DFT results

r2SCAN+U+rVV10 shifted to the HSE06 gap run on trigonal V3OI7 in P3m1 finished: calculated absorption onset energy minus bandgap = 0.00 eV, direct absorption onset at α = 10 μm⁻¹ = 1.32 eV, α_direct at λ = 589 nm = 9.3 per μm, ideal PCE at 0.5 μm absorber thickness (direct transitions only) = 32.9 %
r2SCAN shifted to the HSE06 gap run on tetragonal FeCuCa2O3Se in P4/nmm finished: calculated absorption onset energy minus bandgap = 0.18 eV, direct absorption onset at α = 10 μm⁻¹ = 3.58 eV, α_direct at λ = 589 nm = 0.00 per μm, ideal PCE at 0.5 μm absorber thickness (direct transitions only) = 13.3 %
r2SCAN+rVV10 shifted to the HSE06 gap run on rhombohedral Eu2SI2 in R-3m finished: calculated absorption onset energy minus bandgap = 0.19 eV, direct absorption onset at α = 10 μm⁻¹ = 1.78 eV, α_direct at λ = 589 nm = 28 per μm, ideal PCE at 0.5 μm absorber thickness (direct transitions only) = 23.9 %
r2SCAN shifted to the HSE06 gap run on monoclinic HfCoKSe3 in P21/m finished: calculated absorption onset energy minus bandgap = 0.12 eV, direct absorption onset at α = 10 μm⁻¹ = 1.87 eV, α_direct at λ = 589 nm = 7.9 per μm, ideal PCE at 0.5 μm absorber thickness (direct transitions only) = 28.2 %
r2SCAN shifted to the HSE06 gap run on orthorhombic UNiCaS3 in Cmcm finished: calculated absorption onset energy minus bandgap = 0.03 eV, direct absorption onset at α = 10 μm⁻¹ = 1.45 eV, α_direct at λ = 589 nm = 18 per μm, ideal PCE at 0.5 μm absorber thickness (direct transitions only) = 31.8 %
r2SCAN+U shifted to the HSE06 gap run on V4O7F5 in P1 finished: calculated absorption onset energy minus bandgap = 0.05 eV, direct absorption onset at α = 10 μm⁻¹ = 2.97 eV, α_direct at λ = 589 nm = 0.00 per μm, ideal PCE at 0.5 μm absorber thickness (direct transitions only) = 12.6 %
r2SCAN+rVV10 shifted to the HSE06 gap run on tetragonal InFeCu2Te4 in I-4 finished: calculated absorption onset energy minus bandgap = 0.27 eV, direct absorption onset at α = 10 μm⁻¹ = 1.16 eV, α_direct at λ = 589 nm = 57 per μm, ideal PCE at 0.5 μm absorber thickness (direct transitions only) = 16.4 %
r2SCAN+rVV10 shifted to the HSE06 gap run on Rb2NiCrS4 in Fddd finished: calculated absorption onset energy minus bandgap = 0.26 eV, direct absorption onset at α = 10 μm⁻¹ = 1.90 eV, α_direct at λ = 589 nm = 11 per μm, ideal PCE at 0.5 μm absorber thickness (direct transitions only) = 24.7 %
r2SCAN shifted to the HSE06 gap run on ThPaSbN2 in I4mm finished: calculated absorption onset energy minus bandgap = 0.06 eV, direct absorption onset at α = 10 μm⁻¹ = 0.91 eV, α_direct at λ = 589 nm = 32 per μm, ideal PCE at 0.5 μm absorber thickness (direct transitions only) = 20.0 %
r2SCAN+U+rVV10 shifted to the HSE06 gap run on monoclinic WLiRbBr6 in C2/c finished: calculated absorption onset energy minus bandgap = 0.18 eV, direct absorption onset at α = 10 μm⁻¹ = 2.79 eV, α_direct at λ = 589 nm = 5.5 per μm, ideal PCE at 0.5 μm absorber thickness (direct transitions only) = 21.0 %
r2SCAN+rVV10 shifted to the HSE06 gap run on monoclinic AuAgBr2Cl2 in C2/c finished: calculated absorption onset energy minus bandgap = 0.34 eV, direct absorption onset at α = 10 μm⁻¹ = 2.19 eV, α_direct at λ = 589 nm = 7.3 per μm, ideal PCE at 0.5 μm absorber thickness (direct transitions only) = 19.6 %
r2SCAN+rVV10 shifted to the HSE06 gap run on orthorhombic SnIn3Br5 in P212121 finished: calculated absorption onset energy minus bandgap = 0.13 eV, direct absorption onset at α = 10 μm⁻¹ = 2.92 eV, α_direct at λ = 589 nm = 0.00 per μm, ideal PCE at 0.5 μm absorber thickness (direct transitions only) = 7.2 %